Computed values

* LiTl2FeF6 (space group No. 225): DFT (r2SCAN) (remark: the magnetic order is undecided) net moment 0.50 μB per atom
* BaCr2O4 (space group Pmmn): r²SCAN+U free path beyond which half of the heat is carried at 600 K by the Boltzmann equation in r2SCAN+U 10.3 nm, share of the heat-carrying phonons' scattering that is by four-phonon collisions at 600 K by the Boltzmann equation in r2SCAN+U 7.5 %
* CaZrSe2 (space group No. 166), (10-17) surface: DFT (r2SCAN) (remark: perhaps lowered by a distortion) surface energy 0.62 J/m²
* Tm2ZrO5 (space group No. 63): r²SCAN0 (remark: 4f moments left out) net moment 0.00 μB per atom
* chalcopyrite magnesium silicon arsenide: DFT (r2SCAN) density 3.59 g/cm³, energy above competing phases -21 meV/atom, cohesive energy 3.45 eV/atom
* Cs4K3GaAs2 (space group C2/m): DFT (r2SCAN) energy of formation -0.36 eV per atom
* YIn11N12 (space group No. 8): r²SCAN+rVV10 shear modulus 51 GPa, Young's modulus 137 GPa
* LuBr3 (space group R-3c): DFT (r2SCAN) theoretical band gap 4.28 eV
* KTaN2 (space group No. 122), gap: G0W0, wavelength: 248, period: 100, width: 30, height: 130: r²SCAN with the gap of G0W0 from r²SCAN, with independent particles film's refractive index n at 248 nm 2.70, film's extinction coefficient k at 248 nm 1.62
* HfZrN (space group No. 65): DFT (r2SCAN) net moment 0.00 μB per atom
* Zr8Tc (space group No. 12), (001) surface: DFT (r2SCAN) surface energy 1.62 J/m²
* Ag2ZnGeTe4 (space group No. 7), temperature: 900, bands: hse06, carriers: holes, doping: 19: AMSET without the carriers' screening of phonons (r²SCAN's bands fitted to HSE06's, with spin-orbit coupling) mobility of holes at 900 K by AMSET 35 cm²/(V s), mobility of holes at 900 K by AMSET along the second-best axis 33 cm²/(V s), share of polar phonons in the pure crystal's scattering of holes at 900 K 87 %, rate at which polar phonons scatter holes in the pure crystal at 900 K 69.5 per ps, mobility with 10¹⁹ holes per cm³ at 900 K by AMSET 30 cm²/(V s), conductivity with 10¹⁹ holes per cm³ at 900 K by AMSET 48 S/cm
* Ba7Bi8O24 (space group No. 155): DFT (r2SCAN) width of the clear window above the lowest plasmon 0.00 eV, width of the hyperbolic range of photon energy 0.00 eV, chroma C* 16, lightness L* 35, redness a* -4, yellowness b* -15
* Li3MgZrNb3W4O24 (space group No. 146): hybrid DFT (HSE06) theoretical band gap with spin-orbit coupling 4.40 eV
* (NH4)3PbBiGe2Te4F4 (space group No. 160): hybrid DFT (HSE06) theoretical band gap 1.36 eV
* HgSn2Se3 (space group C2/c): r²SCAN+rVV10 energy of formation -0.37 eV per atom
* ZrCu6Ga6 (space group No. 71): DFT (r2SCAN) density 8.19 g/cm³, energy above competing phases -29 meV/atom, cohesive energy 3.82 eV/atom, states at Fermi level 0.22 per eV per atom
* GaGeO2N (space group No. 12): DFT (r2SCAN) volume 10.4 Å³ per atom
* Be2SiP2S (space group No. 119): DFT (r2SCAN) energy of formation -0.69 eV per atom
* LiMnCu6 (space group Fm-3m), double counting: fixed, bands: r2scan, kelvin: 600: r²SCAN+DMFT at 600 K with a fixed double counting resistivity's change with a tenth of the assumed scattering rate 23 %, paramagnet's power factor at 600 K by DMFT 32.4 μW/(cm K²), paramagnet's electronic thermal conductivity at 600 K by DMFT 22.2 W/(m K)
* Mn2BiTe (space group P-6m2): DFT (r2SCAN) largest atomic moment 4.27 μB, magnetisation 0.00 T, size of the spin polarisation at Fermi level 0.00 %, lead of parallel spins over the best other order -14 meV per magnetic atom
* SrSn2P2 (space group No. 166): DFT (r2SCAN) energy of formation -0.60 eV per atom
* wurtzite beryllium telluride (space group No. 186), (10-10) surface: r²SCAN+rVV10 surface energy 0.54 J/m²
* RbCrV3O8 (space group Cm), temperature: 300, mass of: Cr, mass: 114.8: Boltzmann equation in r²SCAN+U, with Cr's mass set to 114.8 mean width of the phonons, as a share of their frequency, at 300 K by the Boltzmann equation in r2SCAN+U, with one element's mass changed 2.47 %, share of the lattice thermal conductivity that is tunnelling between modes at 300 K by the Boltzmann equation in r2SCAN+U, with one element's mass changed 5.68 %, share of the heat-carrying phonons' scattering that is by four-phonon collisions at 300 K by the Boltzmann equation in r2SCAN+U, with one element's mass changed 7.5 %, free path beyond which half of the heat is carried at 300 K by the Boltzmann equation in r2SCAN+U, with one element's mass changed 32.7 nm